Calculated properties

Crystal, Symmetry, Case, Theory, Remark, Result
InGaZnO4, P2/m, "Hf on In's site next to interstitial O, with its cations ordered, on the In site with 6 O neighbours at a mean 2.19 Å, net spin 1 μB at charge 0 and 0 μB at charge -1", DD-r2SCAN, "one charge is never the lowest (negative U); such barriers missed their lab check, and real ones can be far lower", "classical e⁻ capture barrier (CCD curve crossing, q_initial = 0) 0.05 eV; non-radiative electron-capture barrier by Marcus theory, starting from charge state 0 0.03 eV; classical h⁺ capture barrier (CCD curve crossing, q_initial = -1) 0.65 eV; Marcus barrier for hole capture in charge state -1 0.26 eV"
a-In–Ga–Zn–O with cation ratio In:Ga:Zn = 5:1:3, -, "O atom (bonded to 1 In, 1 Ga and 2 Zn; 3.05 Å from the defect) at an O vacancy with one H 3.0 Å away (charge -1; as H on metal; the missing O was bonded to 1 Ga and 2 Zn; the metals nearest to the vacant site are Ga at 1.6 Å, Zn at 1.7 Å, Zn at 2.0 Å, Zn at 3.0 Å and Zn at 3.2 Å)", DFT-r2SCAN, "such values missed their lab check; a learned potential made the glass; it may ionize in a larger cell; metals trap two of the electrons, and in HSE06 such forms are almost never as stable as charge +1", ¹⁷O C_Q 2.26 MHz; electric field gradient asymmetry parameter 0.76